DFT results

[vdW-DF2] monoclinic Ir2Fe (P2_1/m), neutral oxygen interstitial defect (O_i), 24-atom cell: average DOS within approximately ±0.4 eV of the Fermi level = 1.015 states/eV per atom, DOS spin polarization near EF = -1.27 %, net spin magnetisation per cell = 1.612 Bohr magnetons, largest on-site spin moment = 2.497 Bohr magnetons
[rev-vdW-DF2] C49 TiSi2, molybdenum substitutional on titanium (MoTi), 25% Mo: average DOS within approximately ±0.4 eV of the Fermi level = 0.412 states/eV per atom
[r²SCAN+SOC] tetragonal Mg4SrGe3 (P4/mmm), neutral magnesium vacancy (VMg), 32-atom cell: average DOS within approximately ±0.4 eV of the Fermi level = 0.201 states/eV per atom
[PBEsol+SOC] tetragonal WUN4 (P4/mmm): average DOS within approximately ±0.4 eV of the Fermi level = 0.441 states/eV per atom
[r²SCAN+rVV10] Mn3Al2Si3 (P-1): average DOS within approximately ±0.4 eV of the Fermi level = 0.378 states/eV per atom, DOS spin polarization near EF = -73.27 %, largest on-site spin moment = 1.398 Bohr magnetons
[optB88-vdW] ScAuZn (P-62m): average DOS within approximately ±0.4 eV of the Fermi level = 0.670 states/eV per atom
[DFT (PBEsol)] cubic AuNi4Tb (F-43m), neutral gold on the nickel site (AuNi), 24-atom cell: average DOS within approximately ±0.4 eV of the Fermi level = 1.906 states/eV per atom, DOS spin polarization near EF = -65.87 %, net spin magnetisation per cell = 27.63 Bohr magnetons, largest on-site spin moment = 6.034 Bohr magnetons
[hybrid DFT (HSE06)] tetragonal Ir5TiMg2B2 (P4/mbm), niobium substitutional on titanium (NbTi), 1 in 4: average DOS within approximately ±0.4 eV of the Fermi level = 0.146 states/eV per atom
[DFT (LDA)] tetragonal ZnRh3La2Si4 (P-4m2): average DOS within approximately ±0.4 eV of the Fermi level = 0.633 states/eV per atom
[rev-vdW-DF2] triclinic Pt7ZnSc4 (P1), close pair: average DOS within approximately ±0.4 eV of the Fermi level = 0.369 states/eV per atom
[r²SCAN+SOC] monoclinic PdZrGe (P2_1/m), neutral zirconium vacancy (VZr) (next to 5 Ge, 6 Pd and 4 Zr), 36-atom cell (remark: doubtful: the average over energy may be far from the value at the Fermi level itself, and can even change the other way): average DOS within approximately ±0.4 eV of the Fermi level = 0.347 states/eV per atom
[hybrid DFT (HSE06)] tetragonal Ga6ZrMg (P4/mmm), mercury substitutional on gallium (HgGa) (site 2 of 2), 1 in 24: average DOS within approximately ±0.4 eV of the Fermi level = 0.316 states/eV per atom
[vdW-DF2] tetragonal NiLaSiN (P4/nmm), neutral nickel vacancy (VNi), 32-atom cell: average DOS within approximately ±0.4 eV of the Fermi level = 0.437 states/eV per atom
[rMS-RPBEl] TaNbW2Ru4Co8 (I4mm): average DOS within approximately ±0.4 eV of the Fermi level = 0.736 states/eV per atom
[DFT (r2SCAN)] orthorhombic SnGa3La4 (Pmm2), zinc substitutional on gallium (ZnGa) (site 1 of 3), 1 in 12: average DOS within approximately ±0.4 eV of the Fermi level = 0.894 states/eV per atom
[DFT (PBEsol)] orthorhombic BiAuCa (Cmc2_1), silicon substitutional on bismuth (SiBi), 1 in 8: average DOS within approximately ±0.4 eV of the Fermi level = 0.149 states/eV per atom